formula	space group	functional	result
USbAs	P4/nmm	DFT (r2SCAN)	theoretical electronic band gap 0.0 eV
Na₂PdPb intermetallic	C2/m	DFT (r2SCAN)	ħω_p (intraband, unscreened) 2.98 eV; smallest eigenvalue of the unscreened plasma frequency tensor 2.42 eV; lowest plasmon energy 9.95 eV; plasmonic figure of merit −ε′/ε″ at 633 nm 0.23; solar absorptance of an opaque sample 48 %; daylight transmission at 10 nm thickness 41 %
Li8HfO6	R-3	DFT (r2SCAN)	minimum Li–O interatomic distance 1.87 Å; minimum Hf–O interatomic distance 2.10 Å
C₂₀H₁₄CuN₁₀O₁₄S₄	P1̄	r²SCAN+rVV10	elastic shear modulus 6.5 GPa; Young's modulus 16.8 GPa; Poisson's ratio 0.30; density 1.90 g/cm3; bulk modulus (K) 13.5 GPa; elastic anisotropy index Aᵁ 4.3
FrZnBi	P-6m2	r²SCAN+rVV10	reflectance trough wavelength 420 nm; R_min at the reflectivity dip 37 %
PdCu₂Zn intermetallic	I4̄m2	DFT (r2SCAN)	Re(ε) at 633 nm -11; imaginary relative permittivity (2nk) at 633 nm 13
C22H28Cd2Cl2N4O6	P-1	hybrid DFT (HSE06)	theoretical direct gap Eg^dir 4.64 eV; theoretical band gap in the presence of spin-orbit coupling 4.64 eV
FeRh₂Zn intermetallic	P4/mmm	DFT (r2SCAN)	imaginary part of the interband dielectric function at 3 eV 18; imaginary part of the interband dielectric function at 5 eV 5.5
La4CoPd	C2/c	DFT (r2SCAN)	saturation magnetic polarisation Js 0.015 T; spin polarization of the density of states at the Fermi level 2 %
NiV₃(PO₄)₄	Pm	r²SCAN+U shifted to the HSE06 gap	refractive index at 9° from [001] at a wavelength of 589 nm 0.74; index of refraction at 589 nm approximately perpendicular to the bc-plane 1.73; refractive index along the b axis at 589 nm 1.80
Rb2SeCl4	I4/mmm	hybrid DFT (HSE06)	theoretical direct gap Eg^dir 3.43 eV; theoretical band gap in the presence of spin-orbit coupling 3.37 eV
Pd2PtGa	P4/mmm	DFT (r2SCAN)	Re(ε) at 633 nm -2.6; imaginary relative permittivity (2nk) at 633 nm 36